Br4K2Sn(100) surface (C2/m), film 6.2 angstroms in thickness / N12 / electron affinity (EA): 2.06 eV
Pb4Se5Sn(110) surface (C2/m), film 8.1 angstroms in thickness / hybrid DFT (HSE06) / electron affinity (EA): 3.45 eV
Br4Cl2ReTl2(110) surface (C2/m), film 23.0 angstroms in thickness / hybrid DFT (HSE06) (remark: not the ground state) / electron affinity (EA): 4.32 eV
HgMgSe2(100) surface (Pna21), film 7.4 angstroms in thickness / DFT (PBEsol) / electron affinity (EA): 4.36 eV